Q: What does ωB97M-V//ωB97X-D3(BJ) give for the gas-phase dissociative electron attachment e⁻ + Zr(NEt2) → Zr + NEt2⁻ (remark: not checked against measurements; a ground state's spin is unsure; an atom's spin-orbit lowering may be too small)?
A: The thermodynamic threshold (T = 0 K) is 2.71 eV.

Task: estimate the PBE0-D3(BJ)//ωB97X-D3(BJ) result for the gas-phase dissociative electron attachment e⁻ + Zn(SiMe3) → Zn + SiMe3⁻ (remark: not checked against measurements).
Answer: thermodynamic threshold (T = 0 K) -0.08 eV

Q: What does ωB97M-V//ωB97X-D3(BJ) give for the gas-phase dissociative electron attachment e⁻ + SnBr4 → SnBr3⁻ + Br (remark: not checked against measurements)?
A: The thermodynamic threshold (T = 0 K) is -1.13 eV.

Task: estimate the CCSD(T)//ωB97X-D3(BJ) result for the gas-phase dissociative ionization e⁻ + Al(NH2)3 → Al(NH2)2⁺ + NH2 + 2 e⁻ (remark: not checked against measurements).
Answer: thermodynamic threshold (T = 0 K) 11.25 eV

Q: What does r²SCAN-D4//ωB97X-D3(BJ) give for NH<sub>2</sub>⁻ formation from gaseous RhF(NH<sub>2</sub>) by electron-induced ion-pair dissociation, leaving RhF⁺ (remark: not checked against measurements; a ground state's spin is unsure)?
A: The thermodynamic threshold (T = 0 K) is 11.44 eV.

Task: estimate the r²SCAN-D4//ωB97X-D3(BJ) result for the gas-phase DEA reaction ZrF<sub>2</sub>Cl + e⁻ → ZrFCl⁻ + F (remark: not checked against measurements; a ground state's spin is unsure).
Answer: thermodynamic threshold (T = 0 K) 5.92 eV

Task: estimate the CCSD(T)//ωB97X-D3(BJ) result for the gas-phase ion-pair dissociation e⁻ + SbFBr<sub>2</sub> → SbBr<sub>2</sub>⁺ + F⁻ + e⁻ (remark: not checked against measurements).
Answer: thermodynamic threshold (T = 0 K) 9.33 eV

Q: What does r²SCAN-D4//ωB97X-D3(BJ) give for the gas-phase dissociative electron attachment e⁻ + Bi(NH2)3 → Bi(NH2)2 + NH2⁻ (remark: not checked against measurements)?
A: The thermodynamic threshold (T = 0 K) is 1.82 eV.